r²SCAN-D4//ωB97X-D3(BJ) gives the gas-phase ion-pair formation e⁻ + SbClBr2 → SbClBr⁺ + Br⁻ + e⁻ (remark: not checked against measurements) a thermochemical threshold energy at 0 K of 7.71 eV.